Simulation summary

r2SCAN with HSE06 band edges run on YAG (yttrium aluminum garnet), rhenium on the yttrium site (remark: spin-orbit coupling matters here, and is left out; less sure for a partly filled d or f shell; a charge may not be stable; an unsure finite-size correction; the carriers may be the host's own; the host's gap may be too narrow) finished: transition level above valence band (+4/+3) = 0.06 eV, transition level below conduction band (+4/+3) = 6.20 eV
HSE06 run on wurtzite AlN in P63mc, Hf on Al's site next to S on N's site, in its lowest form at each charge (remark: not checked against measurements) finished: transition level above valence band (+1/0) = 4.60 eV, pressure coefficient of the transition level's height above the valence band (+1/0) = 3 meV/GPa, pressure coefficient of the transition level's depth below the conduction band (+1/0) = 40 meV/GPa
r2SCAN run on V_Al near the SiO2/Al0.25Ga0.75N interface on the polar faces of Al0.25Ga0.75N, Al0.25Ga0.75N side of interface 1 (metal face (0001), against SiO2), 5.8 Å deep, coordinated by 4 N (remark: one site in one model; the defect moves or rebonds away from this site; not converged with the cell's size; a broken-symmetry spin state; the same calculation in HSE06 missed its lab check) finished: effective correlation energy U (charge +1) = -0.17 eV
r2SCAN+rVV10 run on (001)-oriented ferroelectric KNbO3 film (P4mm) sandwiched between short-circuited nickel-terminated NiAl(001) electrodes, 16 cation planes thick, ending in NbO2 below and KO above, CsCl-type NiAl strained to fit the film, abrupt single-domain model, polarized toward the top interface, reached by spontaneous reversal from the opposite polarity, planes counted from the interface that the polarization points away from (remark: not checked against measurements) finished: density of states at the Fermi level in cation plane 1 = 0.20 per eV per cation, density of states at the Fermi level in cation plane 2 = 0.0029 per eV per cation, density of states at the Fermi level in cation plane 3 = 0.013 per eV per cation, density of states at the Fermi level in cation plane 4 = 0.00017 per eV per cation, density of states at the Fermi level in cation plane 5 = 0.0014 per eV per cation, density of states at the Fermi level in cation plane 6 = 1.8e-05 per eV per cation
r2SCAN+rVV10 run on a free-standing (100) film of 8 cation layers cut from anatase (I41/amd) TiO2, 2×1 cell, with 2 × (3 O replaced by 2 N) on each face per 72 Å² cell (remark: not checked against measurements; the k-mesh can miss a band edge) finished: electron affinity (from the bulk band edge, mean of both faces) = 4.21 eV
r2SCAN run on amorphous Ga2O3, O atom (bonded to 3 Ga; 2.99 Å from the defect) at an O vacancy (charge +2; the missing O was bonded to 4 Ga; nearest metals Ga at 2.0 Å, Ga at 2.1 Å, Ga at 2.5 Å, Ga at 2.7 Å and Ga at 3.1 Å) (remark: such values missed their lab check; a learned potential made the glass) finished: quadrupole coupling C_Q of ¹⁷O = 5.84 MHz, field-gradient asymmetry η = 0.19
rev-vdW-DF2 run on Si2H6 adsorbed on Si-terminated IrSi(011) (axes b < a < c) precovered with 2.5 CH2CHCH2 per nm², surface cell area 1.57 nm² (remark: this method missed its lab check on clean surfaces; it may split as it lands; an adsorbed state may be short-lived; it binds differently on the clean surface) finished: change in adsorption energy from the clean surface (positive if weaker) = 0.10 eV
HSE06 run on rhombohedral LaAlO3 in R-3c, interstitial C, with the pure elements as reservoirs (remark: a lower state may be missing; not checked against measurements) finished: formation energy with Fermi level in mid gap = 6.63 eV, most stable charge with Fermi level in mid gap = 2 e, formation energy with Fermi level at valence band top (charge +4) = -4.08 eV, formation energy with Fermi level at valence band top (charge +2) = 1.15 eV, formation energy with Fermi level at valence band top (charge 0) = 7.49 eV, formation energy with Fermi level at valence band top (charge -1) = 11.15 eV
r2SCAN+rVV10 run on α-cristobalite SiO2(101) with 4.9 single silanols per nm², band of the bend of OH bonded to Hf and Si (one mode per cell) at the reacting site after the step O-HfCl3* + H2O2 → O-HfCl2(OOH)* + HCl (earlier: HfCl4 binds at O-H and loses Cl as HCl), 1.6 nm² cell (remark: not checked against measurements; the product may have lower forms) finished: infrared intensity (per cell, field normal to the surface) = 110 km/mol
r2SCAN run on cuprite dicopper oxide, hydrogen at an interstitial site, charge +1, Cs symmetry, atom: the defect's H, with 1 O as neighbours (remark: the structure may be metastable in r2SCAN) finished: distance H···O (to the nearest acceptor that the O-H faces) = 2.15 Å, distance O···O (to the nearest acceptor that the O-H faces) = 3.13 Å, angle O-H···O (to the nearest acceptor that the O-H faces) = 173 degrees
collision-limit rate theory on ωB97M-V//ωB97X-D3(BJ) run on ligand redistribution Ti(CH3)2F2(g) + Al(CH3)3(g) → Ti(CH3)3F(g) + Al(CH3)2F(g) (remark: not checked against measurements; no saddle was found, and the real rate may be far lower) finished: log10 of an upper bound on the reaction probability per collision (100 °C, high-pressure limit) = -2.0, log10 of an upper bound on the reaction probability per collision (200 °C, high-pressure limit) = -1.4, log10 of an upper bound on the reaction probability per collision (300 °C, high-pressure limit) = -1.1, log10 of an upper bound on the reaction probability per collision (400 °C, high-pressure limit) = -0.8
rev-vdW-DF2 run on Cu(Me-amd) adsorbed on Al-terminated θ-CuAl2(001) precovered with 2.7 CH3CH(CH2)CH3 per nm², 1.46 nm² cell, Me-amd: N,N'-dimethylacetamidinate (remark: the surface itself rearranges; the search may have missed a lower arrangement of the layer) finished: net Bader charge on the adsorbate = -1.50 e, work function change on adsorption = -0.41 eV, highest harmonic wavenumber of the adsorbate = 3075 cm-1
HSE06 on r2SCAN+rVV10 geometries run on S-for-anion substituted Pca21 ZrO2, 3.12% of the anion sites, polarization flipped uniformly in a stress-free Zr32O62S2 cell, polar layers and nonpolar spacers trading roles finished: calculated band gap (at the transition state) = 3.74 eV
PW6B95-D3(BJ)//ωB97X-D3(BJ) run on gas-phase adduct of Al(CH3)(OH)2 with H2O preceding protonolysis to Al(OH)3 and CH4, multiplicity: singlet (remark: not checked against measurements) finished: enthalpy at 298 K relative to the separated reactants = -77.7 kJ/mol
rev-vdW-DF2 run on the reaction NH3* → NH2* + H* on Ru(10-15) precovered with 1.8 (Cp) per nm², 1.69 nm² cell finished: N-H distance in the transition state (breaking bond) = 1.44 Å, magnitude of the transition state's imaginary frequency (rigid slab) = 1234 cm-1, net Bader charge on the adsorbate in the transition state = -0.23 e, zero-point correction to the forward barrier = -0.22 eV
PBE0-D3(BJ)//ωB97X-D3(BJ) run on gaseous CoCp(CO)(NMe3), name: carbonyl(cyclopentadienyl)(trimethylamine)cobalt (remark: not checked against measurements; a ground state's spin is unsure) finished: vertical ionization energy = 6.15 eV, adiabatic ionization energy = 5.73 eV, adiabatic electron affinity (the anion is in loosely held pieces) = 0.46 eV
HSE06 run on ZB gallium(III) arsenide, oxygen on the arsenic site neighboring magnesium on the gallium site, most stable geometry for each charge state finished: relaxation volume (charge 0) = -10.3 Å³, slope of the formation energy with tensile biaxial strain in the (001) plane (charge 0, minimum over orientations) = 39 meV/%, slope of the formation energy with tensile biaxial strain in the (001) plane (charge 0, maximum over orientations) = 82 meV/%, slope of the formation energy with tensile strain under uniaxial stress along [110] (charge 0, minimum over orientations) = -11 meV/%, slope of the formation energy with tensile strain under uniaxial stress along [110] (charge 0, maximum over orientations) = 76 meV/%
PBEsol on r2SCAN+rVV10 geometries run on unsupported (01-11) film of hexagonal (P-3m1) La2O3, 6 cation layers thick, orientation referred to a 3.9 Å × 3.9 Å × 6.1 Å cell, 2×1 periodic cell, after adsorption of 3 HF per 55 Å² on each face (remark: not checked against measurements) finished: surface energy (mean of both faces, relative to the crystal and free HF at 0 K) = -0.94 J/m2, energy relative to the bulk hexagonal (P-3m1) phase and free HF at 0 K = -267.7 meV per cation, energy change from the bare film (per HF taken up, negative if favorable) = -1.891 eV
G0W0@ωB97X-D3(BJ)//ωB97X-D3(BJ) run on gaseous AlMe2(NiPr2), name: (diisopropylamido)dimethylaluminium (remark: not checked against measurements) finished: binding energy of occupied level 8 (counted from the highest, with levels of like energy grouped) = 13.5 eV, binding energy of occupied level 9 (counted from the highest, with levels of like energy grouped) = 13.9 eV, binding energy of occupied level 10 (counted from the highest, with levels of like energy grouped) = 14.1 eV, binding energy of occupied level 11 (counted from the highest, with levels of like energy grouped) = 14.6 eV, binding energy of occupied level 12 (counted from the highest, with levels of like energy grouped) = 14.8 eV, binding energy of occupied level 13 (counted from the highest, with levels of like energy grouped) = 15.5 eV
ωB97X-D3(BJ) run on gaseous Se(NEt2)(OH), name: (diethylamido)(hydroxo)selenium finished: Hirshfeld charge on the Se atom = 0.17 e, Hirshfeld charge on the diethylamido ligand = -0.04 e, Hirshfeld charge on the hydroxo ligand = -0.14 e
ωB97M-V/SMD//B3LYP-D4 run on the aqueous cleavage of the Ge-Si bond of Ge(OH)2-Si on an edge of a ten-atom cage cut from silicon and capped with H, as on a (100) face, with Si elsewhere (a cluster model of SiGe) by F⁻, 3 further explicit waters, etchant at 1 mol/L, associative path (remark: this method missed its lab check; the change with temperature is unreliable; ωB97M-V's barriers for Ge and SiGe are far above those from measured etch rates) finished: Gibbs energy barrier at 80 °C (largest rise from the reactants or any minimum reached first) = 129.7 kJ/mol, log10 of the Eyring rate per bond in s⁻¹ (80 °C, 1 mol/L of etchant) = -6.3
rev-vdW-DF2 run on detachment of the C(CH2CH2)CHCHCHCH ring from Ir(cyclo[C(CH2CH2)CHCHCHCH])* on Ir(100), with both the ring and Ir remaining adsorbed (remark: this method missed its lab check; an adsorbate's ring lies on the surface, and has nearly left its metal; the surface itself rearranges; the barrier may be far too high, as the path may not begin at the reactant's lowest pose; only an estimate, as no saddle converged) finished: activation barrier from the adsorbed reactant = 0.68 eV
PBEsol run on metallic rhodium in Fm-3m, cubic, adsorbed N* on the (111) facet, unreconstructed vicinal (332), close-packed B-type steps (triangular microfacet), terrace width 12.3 Å, one N per 8.0 Å of step length, N in an fcc site at the step, bound to 2 step-edge and 1 terrace Rh (remark: not checked against measurements) finished: energy relative to its best terrace site = 0.06 eV
DLPNO-CCSD(T)/CBS//B3LYP-D4 plus ωB97M-V/SMD solvation run on Si-C scission in SiF3-CH2NH2 by H3O⁺-mediated hydrolysis in water, modelling a low-k film before or after plasma exposure, 1 M etchant, 3 more waters treated explicitly, associative channel (remark: this method missed its lab check) finished: Gibbs energy of the reactant complex relative to the separated reactants (25 °C) = -16.4 kJ/mol, Gibbs energy of the first transition state relative to the separated reactants (2 Si-O bonds form, 25 °C) = 4.2 kJ/mol, Gibbs energy of the intermediate relative to the separated reactants (adduct, 25 °C) = -28.9 kJ/mol, Gibbs energy of the second transition state relative to the separated reactants (Si-C breaks and H transfer, 25 °C) = 95.8 kJ/mol, Gibbs energy of the product complex relative to the separated reactants (25 °C) = -139.6 kJ/mol